Computed values

When an adlayer of TiCp on Si-terminated TiSi(210) (axes b < c < a) (surface cell area 1.95 nm²) is calculated with rev-vdW-DF2 (remark: at best metastable in rev-vdW-DF2), the work function at a coverage of 4.6 per nm² is 3.11 eV and the layer-averaged Bader charge of the adsorbates at a surface density of 4.6 nm⁻² is 0.21 e.

When fluorine adatom layer on the TiN(100) surface exposing both nitrogen and titanium (surface cell area 1.07 nm²) is calculated with rev-vdW-DF2, the work function at a coverage of 0.9 per nm² is 3.74 eV, the layer-averaged Bader charge of the adsorbates at a surface density of 0.9 nm⁻² is -0.68 e, the work function at a coverage of 3.7 per nm² is 5.25 eV, the layer-averaged Bader charge of the adsorbates at a surface density of 3.7 nm⁻² is -0.64 e, the work function at a coverage of 5.6 per nm² is 6.02 eV and the layer-averaged Bader charge of the adsorbates at a surface density of 5.6 nm⁻² is -0.61 e.

We ran rev-vdW-DF2 on the C* adlayer on a tetragonal MoSi<sub>2</sub>(110) slab (Mo/Si termination) (surface cell area 1.25 nm²) (remark: lies above a mixture of thinner and denser layers in rev-vdW-DF2) and found that its work function at a coverage of 4.8 per nm² is 5.44 eV and its layer-averaged Bader charge of the adsorbates at a surface density of 4.8 nm⁻² is -2.03 e.

When phosphorus adatom layer on the RhAl(110) surface exposing both aluminum and rhodium (surface cell area 1.01 nm²) is calculated with rev-vdW-DF2, the work function at a coverage of 7.9 per nm² is 5.00 eV, the layer-averaged Bader charge of the adsorbates at a surface density of 7.9 nm⁻² is -0.17 e, the work function at a coverage of 9.9 per nm² is 5.15 eV, the layer-averaged Bader charge of the adsorbates at a surface density of 9.9 nm⁻² is -0.27 e, the work function at a coverage of 11.9 per nm² is 4.91 eV and the layer-averaged Bader charge of the adsorbates at a surface density of 11.9 nm⁻² is -0.23 e.

We ran PBEsol on rescaled r2SCAN geometries on a suspended 0.94 nm diameter [111]-oriented nanowire of W [Im-3m, #229] (12 atoms per unit cell) (remark: this method missed its lab check on elements' work functions) and found that its work function is 4.52 eV.

We ran PBEsol on rescaled r2SCAN geometries on a suspended 1.19 nm diameter [100]-oriented nanowire of nickel silicide (NiSi) [Pnma, #62] (48-atom Ni<sub>24</sub>Si<sub>24</sub> repeat unit) (remark: this method missed its lab check on elements' work functions) and found that its work function is 4.76 eV.

We ran r2SCAN+rVV10 on pseudomorphic aluminum on a bare TiC (100) surface (3 ML) and found that its work function Φ is 4.27 eV, its shortest bond from the contact layer to a substrate C atom is 1.98 Å, its average Bader charge of the first-layer atoms is 0.54 e and its unsigned Hirshfeld spin moment per atom in the outermost layer is 0.00 Bohr magnetons.

We ran rev-vdW-DF2//r2SCAN+rVV10 on Br-covered Ru(0001) at a coverage of 15.9 Br atoms/nm², starting from the clean surface (0.76 nm² surface cell) (remark: a rebuilt layer, which a real surface needn't reach; r2SCAN+rVV10 missed its lab check on level shifts) and found that its work function Φ is 6.19 eV and its modification-induced work function change, ΔΦ is 0.95 eV.

We ran rev-vdW-DF2 on CH<sub>3</sub> on Mo(110) (surface cell area 1.12 nm²) and found that its work function at a coverage of 7.1 per nm² is 3.70 eV, its layer-averaged Bader charge of the adsorbates at a surface density of 7.1 nm⁻² is -0.49 e, its work function at a coverage of 8.9 per nm² is 3.81 eV, its layer-averaged Bader charge of the adsorbates at a surface density of 8.9 nm⁻² is -0.47 e, its work function at a coverage of 9.8 per nm² is 3.77 eV and its layer-averaged Bader charge of the adsorbates at a surface density of 9.8 nm⁻² is -0.47 e.

When an adlayer of iPr-dad on Si-terminated CoSi2(111) (1.49 nm² cell, iPr-dad: 1,4-diisopropyl-1,4-diazabutadiene) is calculated with rev-vdW-DF2, the work function at a coverage of 0.7 per nm² is 4.18 eV, the layer-averaged Bader charge of the adsorbates at a surface density of 0.7 nm⁻² is -1.28 e, the work function at a coverage of 1.3 per nm² is 3.79 eV, the layer-averaged Bader charge of the adsorbates at a surface density of 1.3 nm⁻² is -1.33 e, the work function at a coverage of 2.0 per nm² is 3.57 eV and the layer-averaged Bader charge of the adsorbates at a surface density of 2.0 nm⁻² is -1.51 e.

When pseudomorphic Ti on Au(100) (2 monolayers) is calculated with r2SCAN+rVV10, the work function Φ is 4.10 eV, the shortest bond from the contact layer to a substrate Au atom is 2.82 Å, the unsigned Hirshfeld spin moment per atom in the outermost layer is 0.87 Bohr magnetons and the d-band center of the top layer relative to the Fermi level is 1.18 eV.

We ran r2SCAN meta-GGA on a free-standing 0.66 nm thick (111) film of Rh [Fm-3m] (3 atomic layers, with 8 N atoms/nm² adsorbed in an ordered layer on the top face) (remark: this method missed its lab check on elements' work functions; magnetic here, unlike the bulk, perhaps spuriously; the adsorbed layer is unstable against desorbing as molecules) and found that its average work function of the top and bottom surfaces is 5.58 eV.

When a free-standing 1.07 nm thick (111) film of NiAl [Pm-3m] (13 atomic layers, both faces Al-terminated, with 7.1 Cl atoms/nm² adsorbed in an ordered layer on the top face) is calculated with PBEsol on rescaled r2SCAN geometries (remark: this method missed its lab check on elements' work functions), the average work function of the top and bottom surfaces is 5.35 eV.

When an adsorbed layer of NH<sub>2</sub> on Si-terminated Mo<sub>5</sub>Si<sub>3</sub>(110) (surface cell area 1.01 nm²) is calculated with rev-vdW-DF2, the work function at a coverage of 8.0 per nm² is 3.07 eV, the layer-averaged Bader charge of the adsorbates at a surface density of 8.0 nm⁻² is -0.64 e, the work function at a coverage of 14.9 per nm² is 2.46 eV and the layer-averaged Bader charge of the adsorbates at a surface density of 14.9 nm⁻² is -0.69 e.

We ran RPBE on rescaled r2SCAN geometries on a suspended 1.68 nm diameter [111]-oriented nanowire of intermetallic Al<sub>3</sub>Sc [Pm-3m, #221] (92-atom Al<sub>69</sub>Sc<sub>23</sub> repeat unit) (remark: this method missed its lab check on elements' work functions) and found that its work function is 3.73 eV.

We ran RPBE//r2SCAN+rVV10 on O-covered Cu(110) at a coverage of 2.8 O atoms/nm², starting from the clean surface (0.72 nm² surface cell) (remark: a rebuilt layer, which a real surface needn't reach; r2SCAN+rVV10 missed its lab check on level shifts) and found that its work function Φ is 4.29 eV and its modification-induced work function change, ΔΦ is -0.01 eV.